compound; system; theory; result
first transition state in the aqueous cleavage of the Si-C bond of Si(OH)2F-CH2SiH3 (a cluster model of SiC or SiCO) by OH⁻; "3 further explicit waters, etchant at 1 mol/L, associative path; at this point: Si-O forms and 2 H transfers"; B3LYP-D4/C-PCM; "internuclear distance of the scissile Si–C bond to the leaving group 1.873 angstrom; magnitude of the imaginary wavenumber 235 cm^-1; r(Si–O, forming) 2.072 angstrom; angle between the forming bond and the leaving-group bond 86 degrees"
the reactant complex of the gas-phase insertion Si(CH3)3(N(CH3)2) + SiCl2 → CH3N(CH3)Si(CH3)2SiCl2CH3; singlet; ωB97X-D3(BJ); "length of the Si–C bond that is cleaved in the reaction 1.85 angstrom; Mayer bond order of the reaction's scissile Si–C bond 1.21; interatomic distance for the Si-Si bond made in the reaction 3.12 angstrom; Si–Si Mayer bond order (bond formed in the reaction) 0.05; Si–C distance (bond formed in the reaction) 3.50 angstrom; Mayer bond order (MBO) of the Si–C bond created during the reaction 0.00"
gaseous Si(nBu)F2⁺; singlet, cation of: butyldifluorosilicon; ωB97X-D3(BJ); "silicon–carbon distance (centre to ligand) 1.815 angstrom; silicon–fluorine distance (centre to ligand) 1.554 angstrom; narrowest C–Si–F angle 121 degrees; largest angle subtended at Si by C and F 123 degrees; F–Si–F valence angle 113 degrees"
second transition state in the aqueous cleavage of the Si-C bond of Si(OH)3-CH2Cl (a cluster model of a low-k film, as made or after a plasma) by water; "3 further explicit waters, in pure water, associative path; at this point: Si-C breaks and 2 H transfers"; B3LYP-D4/C-PCM; "internuclear distance of the scissile Si–C bond to the leaving group 2.829 angstrom; magnitude of the imaginary wavenumber 314 cm^-1"
second transition state in the aqueous cleavage of the Si-C bond of Si(OH)3-CH2SiH3 (a cluster model of SiC or SiCO) by OH⁻; "2 further explicit waters, etchant at 1 mol/L, associative path; at this point: Si-C breaks and H transfer"; B3LYP-D4/C-PCM; "internuclear distance of the scissile Si–C bond to the leaving group 2.812 angstrom; magnitude of the imaginary wavenumber 189 cm^-1"
gaseous Si(nPr)⁺; singlet, cation of: propylsilicon; ωB97X-D3(BJ); silicon–carbon distance (centre to ligand) 1.819 angstrom
gaseous SiMe2(OH)2; -; PBE0-D3(BJ); "d_Si-C (central atom-ligand bond) 1.856 angstrom; d_Si-O (central atom-ligand bond) 1.652 angstrom; partial charge on the central Si from IAO population analysis 1.56 e; net Bader charge on the Si center 3.07 e"
gaseous SiMeCl3; name: trichloro(methyl)silane; ωB97X-D3(BJ); "d(Si–C) 1.840 angstrom; silicon–chlorine distance (centre to ligand) 2.035 angstrom; ∠C–Si–Cl 111 degrees; Cl–Si–Cl valence angle 108 degrees"
TS for the homogeneous vapor-phase exchange of ligands that converts Rh(CH2CHCH2)3 and SiH2Cl2 into RhH(CH2CHCH2)2 and SiHCl2CH2CHCH2; singlet path; ωB97X-D3(BJ); "length of the developing silicon–carbon bond 2.12 angstrom; Mayer bond order between the bond-forming Si and C atoms 0.64"
intermediate in the aqueous cleavage of the Si-C bond of Si(OSiH3)3-CH3 (a cluster model of a low-k organosilicate) by HF with H3O⁺; "3 further explicit waters, etchant at 1 mol/L, its parts already together, associative path; at this point: adduct"; B3LYP-D4/C-PCM; "internuclear distance of the scissile Si–C bond to the leaving group 1.860 angstrom; internuclear separation R(Si–F) of the new bond 1.915 angstrom; angle between the newly formed bond and the leaving-group bond 90 degrees"
second transition state in the aqueous cleavage of the Si-C bond of Si(OH)2F-CH2SiH3 (a cluster model of SiC or SiCO) by HF2⁻; "3 further explicit waters, etchant at 1 mol/L, associative path; at this point: Si-C breaks and H transfer"; B3LYP-D4/C-PCM; "internuclear distance of the scissile Si–C bond to the leaving group 2.057 angstrom; magnitude of the imaginary wavenumber 977 cm^-1"
second intermediate in the aqueous cleavage of the Si-C bond of SiF3-CH3 (a cluster model of a low-k organosilicate) by F⁻; "4 further explicit waters, etchant at 1 mol/L, associative path; at this point: adduct"; B3LYP-D4/C-PCM; "internuclear distance of the scissile Si–C bond to the leaving group 1.893 angstrom; internuclear separation R(Si–O) of the new bond 2.037 angstrom; angle between the newly formed bond and the leaving-group bond 178 degrees"
gaseous SiMeI3; name: triiodo(methyl)silane; ωB97X-D3(BJ); "d(Si–C) 1.852 angstrom; silicon–iodine distance (centre to ligand) 2.410 angstrom; ∠C–Si–I 110 degrees; I–Si–I valence angle 109 degrees"
second transition state in the aqueous cleavage of the Si-C bond of Si(CH2SiH3)2(OH)-CH2SiH3 (a cluster model of SiC or SiCO) by acid hydrolysis with H3O⁺; "3 further explicit waters, etchant at 1 mol/L, dissociative path; at this point: Si-C breaks and H transfer"; B3LYP-D4/C-PCM; "internuclear distance of the scissile Si–C bond to the leaving group 2.828 angstrom; magnitude of the imaginary wavenumber 460 cm^-1"
homogeneous gas-phase protolytic reaction between SiCl(CH3)3 and CH3OH producing SiCl(CH3)2(OCH3) and CH4; -; ωB97X-D3(BJ); "d(Si-C) for the reacting bond of reactant 1 1.86 angstrom; Mayer bond order of the first reactant's reacting silicon–carbon bond 1.15; Hirshfeld stockholder charge of the first reactant's silicon atom 0.39 e; R_H–O (reacting bond in reactant 2) 0.96 angstrom; H–O Mayer bond order in the second reactant (reacting bond) 0.98"
gaseous SiMe2⁻; doublet, anion of: dimethylsilicon; ωB97X-D3(BJ); "silicon–carbon distance (centre to ligand) 1.961 angstrom; C–Si–C valence angle 95 degrees"